Calculated properties

a-InGaZnO4 (cooling rate 3 K/ps), O atom (of a hydroxyl; neighbours In at 2.13 Å (which has 6 O), Zn at 2.29 Å (5 O), In at 2.35 Å (6 O); H at 1.002 Å; 1.0 Å from the defect) at interstitial H (charge -1; as a hydroxyl; nearest metals Ga at 2.4 Å, Zn at 2.6 Å, Ga at 2.6 Å, In at 2.7 Å and In at 2.9 Å) | r²SCAN (remark: such values missed their lab check; a learned potential made the glass; metals trap two of the electrons, and in HSE06 such forms are almost never as stable as charge +1; includes a lasting rearrangement of the glass) | C_Q(¹⁷O): -3.09 MHz | quadrupolar asymmetry parameter η_Q: 0.23
non-crystalline In–Ga–Zn oxide with [In]:[Ga]:[Zn] = 1:3:2, O atom (bonded to 1 In, 1 Ga and 1 Zn at 1.87 to 2.12 Å), quenched sample no. 1, free of defects | r2SCAN with semicore states (remark: such values missed their lab check; a learned potential made the glass) | C_Q(¹⁷O): 4.33 MHz
non-crystalline In–Ga–Zn oxide with [In]:[Ga]:[Zn] = 4:2:3, O atom (bonded to 1 In and 2 Ga at 1.92 to 2.17 Å), quenched sample no. 5, free of defects | r2SCAN with semicore states (remark: such values missed their lab check; a learned potential made the glass) | C_Q(¹⁷O): 3.94 MHz